* tetragonal V5Cr4Ni (110) surface (P4/mmm, tetragonal), 8.2 Å film: r²SCAN γ_surf 3.0 J/m2
* MgRuNiGa (F-43m), (110) surface, 10.5 Å film: r²SCAN+rVV10 γ_surf 2.0 J/m2
* Ba2SrZn2Ga2 (R-3m), (11-20) surface, 6.7 Å film: HISS (remark: doubtful: it includes the strain energy of another functional's geometry) γ_surf 0.6 J/m2
* rhombohedral NiCu4Al2 (11-20) surface (R3m, rhombohedral), 6.6 Å film: r²SCAN+rVV10 γ_surf 1.8 J/m2
* rhombohedral SrNiAl2 (11-20) surface (R-3m, rhombohedral), 8.3 Å film: MACE-MPA-0 (machine-learned potential) γ_surf 1.0 J/m2
* rhombohedral PdNi2Sn4 (0001) surface (R-3m, rhombohedral), 8.9 Å film: r²SCAN γ_surf 0.9 J/m2
* tetragonal Pu2Ni2Sn (100) surface (P4/mbm, tetragonal), 7.0 Å film: MACE-MPA-0 (machine-learned potential) (remark: not the ground state) γ_surf 1.2 J/m2
* rhombohedral MgPb3S2Se2 (10-10) surface (R-3m, rhombohedral), 4.7 Å film: PET-OMat-S (machine-learned potential) γ_surf 0.2 J/m2
* monoclinic TiAl5 (010) surface (C2/m, monoclinic), 8.5 Å film: MACE-MPA-0 (machine-learned potential) γ_surf 1.0 J/m2
* orthorhombic SrScCuTe3 (110) surface (Cmcm, orthorhombic), 12.1 Å film: r²SCAN+rVV10 γ_surf 0.7 J/m2
* orthorhombic ordered Ga0.4Al0.6P0.8As0.2 (010) surface (Imm2, orthorhombic), 5.8 Å film: rSCAN (remark: doubtful: it includes the strain energy of another functional's geometry) γ_surf 1.0 J/m2
* monoclinic Mo2Rh2Pt5 (100) surface (C2/m, monoclinic), 8.2 Å film: r²SCAN γ_surf 2.3 J/m2
* cubic MgIrRhAl (110) surface (F-43m, cubic), 10.7 Å film: PET-OMat-S (machine-learned potential) γ_surf 1.8 J/m2
* Ta2Mn (I4/mmm), (001) surface, 4.8 Å film: r²SCAN+rVV10 γ_surf 3.6 J/m2
* La6Al7 (R-3m), (10-11) surface, 9.9 Å film: r²SCAN γ_surf 1.0 J/m2
* monoclinic Ba2SrWO6 (010) surface (C2/m, monoclinic), 9.0 Å film: rMS-RPBEl (remark: doubtful: it includes the strain energy of another functional's geometry) γ_surf 0.8 J/m2
* SrAg2Te2 (P-3m1), (10-11) surface, 10.6 Å film: HISS (remark: doubtful: it includes the strain energy of another functional's geometry) γ_surf 0.2 J/m2
* orthorhombic Al2B3As3Sb2 (010) surface (Imm2, orthorhombic), 5.6 Å film: r²SCAN+D3(BJ) (remark: doubtful: the cells may differ in a second way, such as a distortion that only some of them made, so their differences needn't come from the stated change) γ_surf 1.0 J/m2
* tetragonal TaVMo (100) surface (P4/nmm, tetragonal), 7.8 Å film: r²SCAN+SOC γ_surf 3.0 J/m2
* Fe3N2 (Pnma), (100) surface, 8.5 Å film: PBEsol (remark: doubtful) γ_surf 1.4 J/m2
* LiMgCl2Br (P21/m), (010) surface, 11.3 Å film: PBEsol γ_surf 0.3 J/m2
* Ta2NbRu (Fm-3m), (110) surface, 13.5 Å film: r²SCAN γ_surf 2.7 J/m2
* orthorhombic Ni2AgSn (100) surface (Ama2, orthorhombic), 8.8 Å film: WC (remark: doubtful: it includes the strain energy of another functional's geometry) γ_surf 1.3 J/m2
* tetragonal Hf4NiAl (101) surface (P4/mcc, tetragonal), 4.1 Å film: r²SCAN+rVV10 (remark: doubtful: it includes the strain energy of another functional's geometry) γ_surf 2.2 J/m2